Computed values

## bare TiN(100) versus amorphous SiO$_2$ with 4.1 OH per nm², initial uptake of bis(cyclopentadienyl)ruthenium after the inhibitor aniline (100 Pa; a layer with a one-molecule gap in each cell wherever it stays), at 10 Pa precursor
transition-state theory on r2SCAN+rVV10 (no better than guessing on published processes) results
remark: this method missed its lab check on sticking probabilities; first steps on ideal surfaces, not a film's selectivity; one patch of a glass that a learned potential made; the slab has a lower form; this approach missed its lab check on selectivity; uptake on TiN(100) is rough
log10 of the uptake rate on TiN(100) over that on SiO$_2$ at 250 °C: 12.4
log10 of the uptake rate on TiN(100) over that on SiO$_2$ at 350 °C: 9.8